{"compound": "CuInSe₂(110)/SnO₂(100)", "method": "r2SCAN+rVV10 with HSE06 band edges", "valence offset (film less substrate) [eV]": 2.63, "conduction offset (film less substrate) [eV]": 0.523, "measured": "the interface of SnO2 with CuInSe2: valence band offset = 2.6 eV (in size, core-level XPS)"}
{"compound": "GaAsP (25% P)/AlAsP (68.75% P), coherently strained to (001)-oriented AlAs₀.₅P₀.₅", "method": "HSE06 with spin–orbit coupling", "electron barrier from the first layer into the second [eV]": -0.447, "hole barrier from the first layer into the second [eV]": 0.816, "calculated first layer's gap [eV]": 1.67, "calculated second layer's gap [eV]": 2.04}